DFT results

HSE12s gives tetragonal Au6SbTa (P4/mmm, No. 123) a density of states within about 0.2 eV of the Fermi level of 0.578 states/eV per atom, a shear modulus (Hill average) of 5.10 GPa, a Young's modulus (Hill average) of 15.10 GPa, an elastic constant C11 of 133.1 GPa, an elastic constant C12 of 129.5 GPa and an elastic constant C13 of 128.5 GPa. DFT (PBEsol) gives tetragonal CdHf (P4/nmm, No. 129) a density of states within about 0.2 eV of the Fermi level of 0.610 states/eV per atom, a mean Fermi velocity of 4.422 10⁵ m/s, a shear modulus (Hill average) of 40.28 GPa, a Young's modulus (Hill average) of 105.7 GPa, an elastic constant C11 of 182.7 GPa and an elastic constant C12 of 29.36 GPa. HSE06 hybrid DFT gives tetragonal copper(II) phosphide (P42/nmc, No. 137) a calculated band gap of 0.00 eV. r2SCAN+D3(BJ) gives monoclinic C2H12Ga2N2 (P21/c, No. 14) (remark: doubtful) a hole mass (harmonic mean over directions) of 3.534 m_e. PBEsol+SOC predicts that Sc2Ni4AlSi3 (P-4m2) has a density of states within about 0.2 eV of the Fermi level of 0.577 states/eV per atom. HSE06 hybrid DFT gives tetragonal H5InK2 (P4/mmm, No. 123) a volume of 18.1 Å³/atom. DFT (PBEsol) predicts that hexagonal CsSbSr (P63/mmc, No. 194) has a mean electron mass of 0.34 m_e. HISS gives trigonal AuCuNiSn2 (P3m1, No. 156) (remark: without LO-TO splitting) a top optical phonon of 216 cm-1.